DFT results

r2SCAN gives Sc2Pt2In3Ga (Cm) a Sc 3d electron count per atom (filled states) of 1.7, a DOS-weighted average of E − E_F over occupied Sc 3d states of -1.96 eV, a Pt 5d electron count per atom (filled states) of 9.0, a DOS-weighted average of E − E_F over occupied Pt 5d states of -3.72 eV, an In 5s electron count per atom (filled states) of 1.1 and a DOS-weighted average of E − E_F over occupied In 5s states of -6.28 eV. r2SCAN gives La6GaGe2 (Immm) a La 5d electron count per atom (filled states) of 2.1, a DOS-weighted average of E − E_F over occupied La 5d states of -1.34 eV, a La 4f electron count per atom (filled states) of 0.1, a DOS-weighted average of E − E_F over occupied La 4f states of -1.06 eV, a Ga 4s electron count per atom (filled states) of 1.2 and a DOS-weighted average of E − E_F over occupied Ga 4s states of -5.76 eV. r2SCAN+rVV10 predicts that CaCd2Br6 (C2/m) has a Cd 4d electron count per atom (filled states) of 10, a band center ε_4d − E_VBM of occupied Cd states of -6.95 eV, a Br 4p electron count per atom (filled states) of 5.6 and a band center ε_4p − E_VBM of occupied Br states of -1.31 eV. r2SCAN predicts that Zr2CoPd (C2/m) has a Zr 4d electron count per atom (filled states) of 3.0, a DOS-weighted average of E − E_F over occupied Zr 4d states of -2.20 eV, a Co 3d electron count per atom (filled states) of 7.8, a DOS-weighted average of E − E_F over occupied Co 3d states of -2.07 eV, a Pd 4d electron count per atom (filled states) of 9.2 and a DOS-weighted average of E − E_F over occupied Pd 4d states of -3.75 eV. r2SCAN gives Ti2Cr2AlC3 MAX phase a Ti 3d electron count per atom (filled states) of 2.8, a Cr 3d electron count per atom (filled states) of 5.0, a DOS-weighted average of E − E_F over occupied Cr 3d states of -2.39 eV, an Al 3p electron count per atom (filled states) of 2.2, a DOS-weighted average of E − E_F over occupied Al 3p states of -3.26 eV and a C 2p electron count per atom (filled states) of 3.3. r2SCAN gives PdBi (P21/c) a Pd 4d electron count per atom (filled states) of 9.4, a DOS-weighted average of E − E_F over occupied Pd 4d states of -3.03 eV, a Bi 6s electron count per atom (filled states) of 1.9, a DOS-weighted average of E − E_F over occupied Bi 6s states of -10.95 eV, a Bi 6p electron count per atom (filled states) of 3.1 and a DOS-weighted average of E − E_F over occupied Bi 6p states of -3.47 eV. r2SCAN gives MgHf2Ir3 (P4/mmm) a Hf 5d electron count per atom (filled states) of 3.0, a DOS-weighted average of E − E_F over occupied Hf 5d states of -3.77 eV, an Ir 5d electron count per atom (filled states) of 8.1 and a DOS-weighted average of E − E_F over occupied Ir 5d states of -3.34 eV. r2SCAN+rVV10 predicts that C20H12ClFO2S (P-1) has a C 2p electron count per atom (filled states) of 2.8, a band center ε_2p − E_VBM of occupied C states of -5.28 eV, a H 1s electron count per atom (filled states) of 0.7, a band center ε_1s − E_VBM of occupied H states of -6.34 eV, an O 2p electron count per atom (filled states) of 4.4 and a band center ε_2p − E_VBM of occupied O states of -4.51 eV. r2SCAN gives Zr4NiSi4 (C2/m) a Zr 4d electron count per atom (filled states) of 3.2, a DOS-weighted average of E − E_F over occupied Zr 4d states of -2.19 eV, a Ni 3d electron count per atom (filled states) of 8.8, a DOS-weighted average of E − E_F over occupied Ni 3d states of -2.43 eV, a Si 3p electron count per atom (filled states) of 2.9 and a DOS-weighted average of E − E_F over occupied Si 3p states of -3.65 eV. r2SCAN predicts that Ra3Ca2Si2N6 (C2/c) has a Si 3p electron count per atom (filled states) of 1.2, a band center ε_3p − E_VBM of occupied Si states of -3.52 eV, a N 2p electron count per atom (filled states) of 4.7 and a band center ε_2p − E_VBM of occupied N states of -1.87 eV. r2SCAN+rVV10 predicts that K3BiBr6 (P21/c) has a K 3p electron count per atom (filled states) of 6.0, a band center ε_3p − E_VBM of occupied K states of -11.95 eV, a Bi 6s electron count per atom (filled states) of 2.0, a band center ε_6s − E_VBM of occupied Bi states of -9.05 eV, a Bi 6p electron count per atom (filled states) of 2.0 and a Br 4p electron count per atom (filled states) of 5.6. r2SCAN gives Mg2SeS (P-4m2) a Se 4p electron count per atom (filled states) of 5.4, a band center ε_4p − E_VBM of occupied Se states of -1.16 eV, a S 3p electron count per atom (filled states) of 5.5 and a band center ε_3p − E_VBM of occupied S states of -1.62 eV.